Simulation summary

a-CaMgSi<sub>2</sub>O<sub>6</sub>, reaction Si-O + HF → Si-F + H-O of one molecule with one Si-O bond, for one 1.62 Å Si–O bond chosen for a low-energy transition state, attacked Si bonded to 4 O, leaving O bonded to 1 Si and 2 Mg at 110° and 120° to that bond / transition-state theory on r2SCAN+rVV10 (remark: not checked against measurements; a learned potential made the glass; other bonds change too; the search is unsure in glasses with a metal; the highest of 2 saddles; includes the molecule's move from another atom, where it may react more easily; the attacked bond doesn't fully break; no tunnelling or back reaction) / decadic logarithm of the rate coefficient in s⁻¹ for a molecule in the site neighbouring the bond at 400 °C 12.5 / decadic logarithm of the rate coefficient in s⁻¹ for a molecule in the site neighbouring the bond at 900 °C 12.9
sinoite (Si<sub>2</sub>ON<sub>2</sub>), palladium interstitial / DD-RSH-CAM (remark: a lower state may be missing; less sure for a partly filled d or f shell; a charge may not be stable; the carriers may be the host's own; the host's gap may be too wide; this method missed its lab check) / (4-/2-) charge transition level below the CBM 0.22 eV